Computed values

At the r2SCAN level, orthorhombic nickel aluminum silicide (Ni5Al2Si) (space group Pbam, no. 55) shows a stiffness coefficient c44 of 90.9 GPa, a stiffness coefficient c55 of 84.0 GPa and a stiffness coefficient c66 of 28.2 GPa.